Simulation summary

β-phase Si3N4 (0001) surface with areal densities of 6.0 NH2/nm² and 6.0 NH/nm², band of the wag of NH2 bonded to Hf and Si (the lower in wavenumber of 2 such; one mode per cell) at the reacting site after the step N-H* + N-Hf(NH2)3* → (N)2Hf(NH2)2* + NH3 (earlier: HfCl4 binds at N-H and loses Cl as HCl, then NH3 replaces the grafted group's Cl with NH2, releasing HCl (three times)), in-plane cell area of 1.5 nm² by r2SCAN+rVV10 (remark: not checked against measurements; the product may have lower forms; less sure, as it couples to atoms that were held) → out-of-plane IR intensity per cell 26 km/mol
Al(111) with no preadsorbed species, band of the symmetric N-C stretch of CH3 bonded to N (one mode per cell) at the reacting site after the step SiMe3* → SiMe2* + Me* (earlier: SiMe3(NMe2) dissociates at its bond to NMe2), in-plane cell area of 1.1 nm² by rev-vdW-DF2 (remark: not checked against measurements; the product may have lower forms) → out-of-plane IR intensity per cell 12 km/mol
Si(100)-(2×1)-H phase with all dimers doubly occupied as H–Si–Si–H, band of the skeletal bend at CH bonded to two C (the higher in wavenumber of 2 such; one mode per cell) at the reacting site after the step Si-H* + CoCp2 → Si-C5H5* + CoH(C5H5), in-plane cell area of 1.2 nm² by rev-vdW-DF2 (remark: not checked against measurements; the product may have lower forms) → out-of-plane IR intensity per cell 0.2 km/mol
alpha-cristobalite SiO2 (101) surface carrying 4.9 × 10¹⁴ single silanols/cm², band of the O-H stretch of weakly hydrogen-bonded OH bonded to Si (4 modes per cell) at the reacting site before the step O-MoOCl3* + NH3 → O-MoOCl2(NH2)* + HCl (earlier: MoOCl4 binds at O-H and loses Cl as HCl), in-plane cell area of 1.6 nm² by rev-vdW-DF2 (remark: not checked against measurements) → out-of-plane IR intensity per cell 110 km/mol
clean (-111) facet of m-HfO2, band of the antisymmetric Hf-O stretch of O bonded to two Hf (one mode per cell) at the reacting site after the step HfCl3* → HfCl2* + Cl* (earlier: HfCl4 dissociates at its bond to Cl), in-plane cell area of 1.3 nm² by r2SCAN+rVV10 (remark: not checked against measurements; the product may have lower forms) → out-of-plane IR intensity per cell 130 km/mol
Ru(0001) with no preadsorbed species, band of the twist of CH2 bonded to C and three Ru (mixed with the rock of CH3 bonded to C; 2 modes per cell) at the reacting site after the step ZnEt* → Zn* + Et* (earlier: ZnEt2 dissociates at its bond to Et), in-plane cell area of 1.0 nm² by PBEsol (remark: not checked against measurements; the product may have lower forms) → out-of-plane IR intensity per cell 0.0 km/mol
hydroxylated α-Al2O3(0001) surface with 15.3 bridging OH groups per nm², band of the Si-O stretch of O bonded to two Al and Si (one mode per cell) at the reacting site after the step O-H* + O-SiMe2(NMe2)* → (O)2SiMe2* + HNMe2 (earlier: SiMe2(NMe2)2 binds at O-H and loses NMe2 as HNMe2), in-plane cell area of 1.4 nm² by PBEsol (remark: not checked against measurements; the product may have lower forms; rough, from few k-points) → in-plane IR intensity per cell (x + y) 220 km/mol
bare Ir(111), band of the skeletal bend at CH bonded to two C and Ir (mixed with the rock of CH3 bonded to Pt; skeletal bend at Pt bonded to four C and three Ir; the higher in wavenumber of 2 such; one mode per cell) at the reacting site after the step Pt(MeCp)Me3 → Pt(MeCp)Me2* + Me*, 1.0 nm² cell by r2SCAN+rVV10 (remark: not checked against measurements; other bonds also changed, which the equation doesn't show; the product may have lower forms) → out-of-plane IR intensity per cell 2.1 km/mol
AlN(10-10) with NH2 and H coadsorbed one per site on all first-layer Al and N atoms respectively, band of the bend of NH bonded to three Al (the 2nd highest in wavenumber of 4 such; one mode per cell) at the reacting site after the step N-H* + HfCl4 → N-HfCl3* + HCl, in-plane cell area of 0.9 nm² by rev-vdW-DF2 (remark: not checked against measurements; the product may have lower forms) → out-of-plane IR intensity per cell 4.7 km/mol
a-InGaZnO4 surface at a coverage of 6.9 OH/nm², band of the rock of CH3 bonded to C (mixed with the rock of CH2 bonded to C and N; the higher in wavenumber of 2 such; one mode per cell) at the reacting site before the step O-H* + O-SiH2(NEt2)* → (O)2SiH2* + HNEt2 (earlier: SiH2(NEt2)2 binds at O-H and loses NEt2 as HNEt2), in-plane cell area of 1.2 nm² by r2SCAN+rVV10 (remark: not checked against measurements; one small patch, and a learned potential made the glass) → out-of-plane IR intensity per cell 4.0 km/mol
otherwise H-covered Ge(110), band of the bend of GeH bonded to three Ge (4 modes per cell) beside the reacting site before the step Si2H6(g) → Si2H5* + H* (at two bonded surface atoms (bare Ge and bare Ge)), 1.4 nm² cell by PBEsol (remark: not checked against measurements) → out-of-plane IR intensity per cell 1.9 km/mol
hydroxylated monoclinic ZrO2(001) slab carrying 7.5 bridging OH groups per square nanometer, band of the rock of CH3 bonded to Si (the highest in wavenumber of 3 such; 3 modes per cell) at the reacting site after the step O-H* + SiMe3(NMe2) → O-SiMe3* + HNMe2, in-plane cell area of 1.1 nm² by PBEsol (remark: not checked against measurements; the product may have lower forms) → out-of-plane IR intensity per cell 14 km/mol
bare Mo(110), band of the symmetric Mo-N stretch of NH2 bonded to two Mo (one mode per cell) at the reacting site before the step NH2* → NH* + H* (earlier: NH2 is adsorbed alone), 1.1 nm² cell by PBEsol (remark: not checked against measurements) → out-of-plane IR intensity per cell 0.5 km/mol
otherwise H-covered Si0.75Ge0.25(001)-2×1, band of the antisymmetric deformation of SiH3 bonded to Si (4 modes per cell) at the reacting site after the step Si2H6(g) → SiH3* + SiH3* (at the two atoms of one dimer (bare Si and bare Si)), 2.4 nm² cell by PBEsol (remark: not checked against measurements; the product may have lower forms; rough, from few k-points) → in-plane IR intensity per cell (x + y) 250 km/mol